{"compound": "Pca2_1 ZrO2 (111) slab in vacuum (5 cation layers)", "system": "polar axis c, in-plane lattice relaxed, with areas as cut, bare", "method": "r2SCAN+rVV10", "remark": "not checked against measurements", "polar displacement at the film center normalized to the bulk value (along the bulk polar direction) [%]": 77, "size of the in-plane polar shift between the cation and anion sublattices in the middle of the film [Å]": 0.223, "surface-normal component of the polar displacement at mid-thickness (cations vs. anions, toward the positive face) [Å]": 0.071}
{"compound": "Pca2_1 HfO2 (110) slab in vacuum (8 cation layers)", "system": "polar axis c, with 3 HF taken up on each face per 36 Å² cell", "method": "r2SCAN+rVV10", "remark": "not checked against measurements", "polar displacement at the film center normalized to the bulk value (along the bulk polar direction) [%]": 94, "size of the in-plane polar shift between the cation and anion sublattices in the middle of the film [Å]": 0.271, "out-of-plane cation–anion polar displacement magnitude δ_⊥ at the film center [Å]": 0.000}
{"compound": "a free-standing (100) film of 6 cation layers cut from polar orthorhombic (Pca21) Hf0.5Zr0.5O2", "system": "polar axis c, Hf and Zr in alternate planes, with 1 × (O replaced by 2 Cl) on each face per 26 Å² cell", "method": "r2SCAN+rVV10", "remark": "not checked against measurements", "polar displacement at the film center normalized to the bulk value (along the bulk polar direction) [%]": 104, "size of the in-plane polar shift between the cation and anion sublattices in the middle of the film [Å]": 0.301, "surface-normal component of the polar displacement at mid-thickness (cations vs. anions, toward the positive face) [Å]": 0.006}